DFT results

At the HSE06 on r²SCAN geometries level, an In atom (bonded to 6 O; 3.23 Å from the defect) at interstitial H (charge -1; as H on metal; nearest metals Zn at 1.7 Å, In at 2.1 Å, Zn at 2.9 Å, Ga at 3.0 Å and In at 3.2 Å) in amorphous InGaZnO4 (remark: such values missed their lab check, which had only other elements; a learned potential made the glass; usually not the lowest form at this charge; includes a lasting rearrangement of the glass; the sign means little, as η is near 1) shows a ¹¹⁵In quadrupolar coupling constant C_Q of -116 MHz.

According to HSE06 on r²SCAN geometries, an In atom (bonded to 5 O; 3.19 Å from the defect) at interstitial H (charge +1; as a hydroxyl; nearest metals Zn at 2.2 Å, In at 2.6 Å, In at 2.7 Å, In at 2.8 Å and In at 2.9 Å) in amorphous mixed oxide of indium, gallium and zinc in the atomic proportions 10:1:1 (remark: such values missed their lab check, which had only other elements; a learned potential made the glass) has a ¹¹⁵In quadrupolar coupling constant C_Q of -343 MHz.

According to HSE06 on r²SCAN geometries, an In atom (bonded to 6 O at 2.10 to 2.27 Å) in amorphous In-Ga-Zn oxide (In:Ga:Zn = 2:2:1) (defect-free, quenched sample 8) (remark: such values missed their lab check, which had only other elements; a learned potential made the glass) has a ¹¹⁵In quadrupolar coupling constant C_Q of 197 MHz.

At the HSE06 on r²SCAN geometries level, an In atom (bonded to 6 O; 2.72 Å from the defect) at interstitial H (charge +1; as a hydroxyl; nearest metals Ga at 2.5 Å, Ga at 2.6 Å, In at 2.7 Å, In at 3.0 Å and In at 3.0 Å) in amorphous indium gallium oxide with an atomic In:Ga ratio of 1:1 (remark: such values missed their lab check, which had only other elements; a learned potential made the glass) shows a ¹¹⁵In quadrupolar coupling constant C_Q of -109 MHz.

According to HSE06 on r²SCAN geometries, an In atom (bonded to 4 O at 2.05 to 2.15 Å) in amorphous In-Ga-Zn oxide (In:Ga:Zn = 2:1:1) (defect-free, quenched sample 5) (remark: such values missed their lab check, which had only other elements; a learned potential made the glass) has a ¹¹⁵In quadrupolar coupling constant C_Q of 390 MHz.

At the r2SCAN meta-GGA level, an In atom (bonded to 5 O; 3.32 Å from the defect) at interstitial H (charge +1; as a hydroxyl; nearest metals In at 2.7 Å, In at 2.7 Å, In at 2.8 Å, In at 3.1 Å and In at 3.3 Å) in glassy In$_{2}$O$_{3}$ (remark: such values missed their lab check, which had only other elements; a learned potential made the glass; includes a lasting rearrangement of the glass) shows a ¹¹⁵In quadrupolar coupling constant C_Q of 357 MHz and a quadrupolar asymmetry parameter η$_{Q}$ of 0.84.

At the LAK on r²SCAN geometries level, an In atom (bonded to 6 O; 3.59 Å from the defect) at interstitial H (charge -1; as H on metal; nearest metals In at 1.8 Å, In at 2.2 Å, Zn at 2.4 Å, In at 2.5 Å and In at 3.1 Å) in amorphous mixed oxide of indium, gallium and zinc in the atomic proportions 4:2:3 (remark: such values missed their lab check, which had only other elements; a learned potential made the glass; usually not the lowest form at this charge) shows a ¹¹⁵In quadrupolar coupling constant C_Q of -295 MHz.

According to r2SCAN meta-GGA, an In atom (bonded to 5 O; to 6 O without the defect; 2.31 Å from the defect) at an O vacancy holding one H (charge +1; as H on metal; the missing O was bonded to 4 In; nearest metals In at 2.1 Å, In at 2.2 Å, In at 2.3 Å, In at 3.0 Å and Ga at 3.3 Å) in amorphous indium gallium oxide with an atomic In:Ga ratio of 3:1 (remark: such values missed their lab check, which had only other elements; a learned potential made the glass; the sign means little, as η is near 1) has a ¹¹⁵In quadrupolar coupling constant C_Q of 131 MHz and a quadrupolar asymmetry parameter η$_{Q}$ of 0.92.